First-principles data

| Formula | Space group | Case | Functional | Remark | Strain energy [meV atom⁻¹] | Mean biaxial stress (tension positive) [GPa] |
|---|---|---|---|---|---|---|
| PtCu3Al4 | #123 | +3% equibiaxial strain in (001), other strain components zero | EAM (force field) | doubtful: it relaxed to a cell whose proportions differ from the given one's by over 8% | 13.99 | 4.880 |